Computed values

We ran r2SCAN meta-GGA on a (411) slab of tetragonal IrAu₈ [I4/mmm, No. 139] and found that its work function φ is 5.24 eV.
We ran r2SCAN meta-GGA on a (101̄) slab of monoclinic Mn₃Pd₇ [C2/m, No. 12] and found that its work function φ is 4.42 eV.
When the (101) surface of Sm2Ir3Ge5 [Ibam] is calculated with r2SCAN meta-GGA, the work function φ is 4.23 eV.
We ran r2SCAN meta-GGA on a (111) slab of cubic Y₁₂Ni₆Pb [Im3̄, No. 204] and found that its work function φ is 3.27 eV.